Calculated properties

We ran LAK on r2SCAN geometries on a Zn atom (bonded to 4 O; 3.35 Å from the defect) at an O vacancy holding two H (charge +2; as one H on metal and a hydroxyl; the missing O was bonded to 4 In; nearest metals In at 2.3 Å, In at 2.3 Å, In at 2.3 Å, In at 2.6 Å and Ga at 3.6 Å) in low-density amorphous InGaZnO$_{4}$ (5.53 g/cm³) (remark: such values missed their lab check; a learned potential made the glass) and found that its ⁶⁷Zn C_Q is 24.7 MHz.
When a Zn atom (bonded to 4 O; 3.90 Å from the defect) at an O vacancy (charge 0; the missing O was bonded to 3 In and 1 Zn; nearest metals In at 1.8 Å, Zn at 1.8 Å, In at 2.5 Å, In at 3.1 Å and Zn at 3.6 Å) in a-In–Ga–Zn–O with cation ratio In:Ga:Zn = 4:2:3 is calculated with DFT-r2SCAN (remark: such values missed their lab check; a learned potential made the glass), the ⁶⁷Zn C_Q is -20.3 MHz and the asymmetry parameter of the nuclear quadrupole interaction is 0.64.